Simulation summary

With r²SCAN, we obtain for monoclinic SnNiP in P2₁/c a theoretical band gap of 0.0 eV.

Calculations on rhombohedral AlSrF₆ in R-3m with HSE06 yield a theoretical energy gap for one spin direction of 10.78 eV.

With r²SCAN, we obtain for hexagonal PdCeGe in P6₃/mmc a volume of 22 A^3/atom.

With r²SCAN, we obtain for tetragonal Zn₂Co₅FeB₂ in P4/mbm a magnetization M of 0.0 μB per atom.